Computed values

Q: What does r2SCAN+U give for spinel MnFe₂O₄?
A: The shear modulus is 65 GPa and the Young's modulus is 173 GPa.

Task: estimate the r2SCAN+rVV10 result for La₂RuIn₈ (P4/mmm).
Answer: shear modulus 43 GPa and Young's modulus 106 GPa

Task: estimate the r2SCAN+rVV10 result for ZnPbSb₂ (I4̄2d).
Answer: shear modulus 21 GPa and Young's modulus 54 GPa

Task: estimate the r²SCAN result for Hf3Fe8Al (R3m).
Answer: shear modulus 88 GPa and Young's modulus 222 GPa

Q: What does r²SCAN give for NbPd2 (Immm)?
A: The shear modulus is 80 GPa and the Young's modulus is 214 GPa.

Q: What does GGA-PBEsol give for ThB₂C (R3̄m)?
A: The shear modulus is 131 GPa and the Young's modulus is 319 GPa.

Task: estimate the r2SCAN+rVV10 result for Sr₂Ca₂Bi₂O (I4/mmm).
Answer: shear modulus 33 GPa and Young's modulus 81 GPa

Q: What does r²SCAN give for ZrAuAl₂ (P4/mmm)?
A: The shear modulus is 69 GPa and the Young's modulus is 176 GPa.

Task: estimate the r2SCAN+rVV10 result for Zr2Au3 (P4/nmm).
Answer: shear modulus 57 GPa and Young's modulus 154 GPa

Q: What does r²SCAN give for La₃Ga₅SnO₁₄ (P321)?
A: The shear modulus is 47 GPa and the Young's modulus is 127 GPa.

Q: What does r²SCAN give for La₂AlN₃ (C2/c)?
A: The shear modulus is 66 GPa and the Young's modulus is 170 GPa.

Task: estimate the r2SCAN+rVV10 result for rocksalt YTe (Fm3̄m).
Answer: shear modulus 27 GPa and Young's modulus 71 GPa

Q: What does r²SCAN give for CsYF4 (Cmcm)?
A: The shear modulus is 15 GPa and the Young's modulus is 40 GPa.

Task: estimate the r²SCAN result for La3BiO7 (Cmcm).
Answer: shear modulus 65 GPa and Young's modulus 167 GPa

Q: What does r²SCAN give for Pd23HgSb12Te12 (R3)?
A: The shear modulus is 26 GPa and the Young's modulus is 72 GPa.

Task: estimate the r²SCAN result for PbIn2S4 (Pnma).
Answer: shear modulus 28 GPa and Young's modulus 74 GPa

Q: What does r2SCAN+rVV10 give for CsLaZnTe3 (Cmcm)?
A: The shear modulus is 11 GPa and the Young's modulus is 27 GPa.

Task: estimate the r²SCAN result for CaZr₄O₉ (C2/m).
Answer: shear modulus 58 GPa and Young's modulus 156 GPa

Q: What does r²SCAN give for Y₂PdAl (P4/mmm)?
A: The shear modulus is 31 GPa and the Young's modulus is 82 GPa.

Task: estimate the r²SCAN result for Ag2Zn2Al (C2/c).
Answer: shear modulus 43 GPa and Young's modulus 113 GPa

Q: What does r2SCAN+rVV10 give for ReSb7Te16F48 (P1)?
A: The shear modulus is 6 GPa and the Young's modulus is 18 GPa.

Task: estimate the r2SCAN+rVV10 result for N₂SeS₂O₂ (C2/c).
Answer: shear modulus 6 GPa and Young's modulus 16 GPa

Q: What does r2SCAN+rVV10 give for Ga₂SiSe (I4̄2d)?
A: The shear modulus is 38 GPa and the Young's modulus is 96 GPa.

Task: estimate the r²SCAN result for LiCu7Sb8F48 (Fm-3m).
Answer: shear modulus 16 GPa and Young's modulus 44 GPa

Q: What does r²SCAN give for Mn₂Pd₄AlSn (P4/mmm)?
A: The shear modulus is 41 GPa and the Young's modulus is 112 GPa.

Task: estimate the GGA-PBEsol result for ThRh₄B₄ (P4₂/nmc).
Answer: shear modulus 104 GPa and Young's modulus 275 GPa

Task: estimate the r²SCAN result for MnCo2Sn3 (Cmmm).
Answer: shear modulus 59 GPa and Young's modulus 147 GPa

Task: estimate the r²SCAN result for Fe₆Ga₂C (P4/mmm).
Answer: shear modulus 64 GPa and Young's modulus 170 GPa

Q: What does r2SCAN+rVV10 give for KAuI₃ (P2₁/c)?
A: The shear modulus is 6 GPa and the Young's modulus is 17 GPa.

Q: What does r²SCAN give for Ca₂GaSn (Amm2)?
A: The shear modulus is 32 GPa and the Young's modulus is 76 GPa.

Task: estimate the r²SCAN result for Ca₃In₂As₄ (Pnnm).
Answer: shear modulus 32 GPa and Young's modulus 79 GPa

Task: estimate the r²SCAN result for Cu₂ZnIn₂S₅ (C222₁).
Answer: shear modulus 29 GPa and Young's modulus 77 GPa